DFT results

| compound | space group | system | functional | remark | specific surface energy [J/m²] |
|---|---|---|---|---|---|
| (100)-oriented MgB$_2$C$_2$ surface | Pbcn | - | r2SCAN | may be polar | 1.69 |
| (010)-oriented NbTaK$_2$O$_6$ surface | Amm2 | - | r2SCAN | - | 1.12 |
| (110)-oriented Bi$_4$TiBa$_4$ surface | P$\bar{4}$3n | - | r²SCAN+rVV10 | - | 0.79 |
| (110)-oriented InCu$_6$O$_8$ surface | Fm$\bar{3}$m | - | r2SCAN | - | 0.95 |
| (01$\bar{1}$5)-oriented CoMn$_3$V$_2$Ti$_2$ surface | R$\bar{3}$m | - | r2SCAN | - | 2.30 |
| (111)-oriented Ni$_2$WTa$_3$ surface | Fmm2 | spin-restricted | r2SCAN | - | 3.06 |
| (11$\bar{2}$1)-oriented CuScSb surface | P6$_3$mc | - | PBEsol | - | 1.25 |
| (100)-oriented Sb$_2$SiSe$_4$ surface | P4$_2$/m | - | r²SCAN+rVV10 | - | 0.23 |
| (110)-oriented B$_4$As$_3$P surface | Pmn2$_1$ | - | r²SCAN+rVV10 | - | 1.55 |
| anorpiment (diarsenic trisulfide) | - | (001) surface | r²SCAN+rVV10 | - | 0.15 |
| ScHfFe4 | F-43m | (311) surface | r2SCAN | - | 2.33 |
| (010)-oriented RuSn$_2$SrBa$_3$O$_{10}$ surface | Cmmm | - | r2SCAN | - | 0.63 |
| Sr2Ru2O7 | Fd-3m | (331) surface | r2SCAN | - | 1.04 |
| (110)-oriented AlZn$_2$CuSe$_4$ surface | I$\bar{4}$2m | - | r2SCAN | - | 0.47 |
| (10$\bar{1}$4)-oriented YTbSb$_2$ surface | R$\bar{3}$m | - | r²SCAN+rVV10 | - | 0.76 |
| (010)-oriented Ti$_3$Y$_2$O$_7$S$_2$ surface | Amm2 | - | r2SCAN | - | 1.09 |
| NaNi2AlO6 | Cc | (001) surface, no spin | r²SCAN+U+rVV10 | - | 0.60 |
| (100)-oriented NiSc$_2$Si$_6$ surface | Cmmm | spin-restricted | r2SCAN | - | 1.44 |
| (100)-oriented L12 AlZr$_3$ surface | - | - | r2SCAN | - | 1.79 |
| (110)-oriented AlNaSi$_2$C$_3$ surface | P4$_2$/mmc | - | r2SCAN | - | 1.06 |
| KBe4P3 | R-3m | (10-14) surface | r2SCAN | - | 0.39 |
| (0001)-oriented Hf$_5$Si$_3$N surface | P6$_3$/mcm | - | r2SCAN | - | 2.25 |
| (0001)-oriented Zr$_{30}$In$_5$CBi$_{18}$ surface | P$\bar{3}$1m | - | r2SCAN | - | 1.03 |
| (010)-oriented WYO$_4$ surface | P$\bar{1}$ | - | r2SCAN | - | 0.98 |